Calculated properties

With r²SCAN with spin-orbit coupling, we obtain for W2O5I2 (C2/c) a r2SCAN Rashba fraction of the CBM spin texture of 0.00 % and a ΔE_valley (VBM, r2SCAN) of 0.000 meV.
Calculations on Pd3Sc2S6 (Im-3m) with r²SCAN with spin-orbit coupling yield a r2SCAN Rashba fraction of the CBM spin texture of 0.00 % and a ΔE_valley (VBM, r2SCAN) of 0.000 meV.